First-principles data

When Pm3̄m TlBr(110) covered by P6̄m2 WC(101̄0) is calculated with r2SCAN+rVV10 with HSE06 band edges (remark: this method failed a lab check: a barrier's change between two metals on one substrate), the electron barrier is 1.32 eV and the hole barrier is 0.53 eV.
When amorphous Zr0.8Ga0.2O1.9 on 4H-SiC is calculated with r2SCAN with hybrid band edges (remark: a learned potential made the glass; this method failed a lab check: barrier for electrons), the electron barrier is 0.308 eV.
When crystalline Nb₃MoN₄/a-ZrO₂, with 2 O/nm² at the interface is calculated with r²SCAN (remark: a learned potential made the glass), the work function of the parted electrode is 4.999 eV and the unrelaxed work of separation is 3.802 J/m².
We ran HSE06 + spin-orbit coupling on the interface of In₀.₁₂₅Al₀.₈₇₅As₀.₃₇₅P₀.₆₂₅ with InₓGa₁₋ₓP (x = 0.3125) grown on GaAs(001) and found that its electron barrier from the first layer into the second is 0.267 eV, its hole barrier from the first layer into the second is -0.262 eV, its calculated first layer's gap is 1.955 eV and its calculated second layer's gap is 1.960 eV.
When the interface of β-AlGaO₃ with β-(AlₓGa₁₋ₓ)₂O₃ (x = 0.375) grown on β-AlGaO₃(010) is calculated with a dielectric-dependent hybrid + spin-orbit coupling, the electron barrier from the first layer into the second is -0.339 eV, the calculated first layer's gap is 6.405 eV and the calculated second layer's gap is 6.045 eV.
When I4/mmm XeF₂(101) on R3̄m CuCrO₂(11̄02) is calculated with r2SCAN+rVV10, the work of separation is 1.63 J/m², the shortest distance across is 1.77 Å and the interface dipole is 1.96 eV.
When Fm3̄m LaSb(100) on Fd3̄m YRh₂(100) is calculated with r2SCAN+rVV10, the work of separation is 2.08 J/m², the shortest distance across is 2.54 Å and the contact potential is -0.36 eV.
When F4̄3m BAs(111)B with a P3₁21 BaZnO₂(101̄0) overlayer is calculated with r2SCAN+rVV10 with HSE06 band edges, the valence offset (film less substrate) is -3.19 eV and the conduction offset (film less substrate) is -0.97 eV.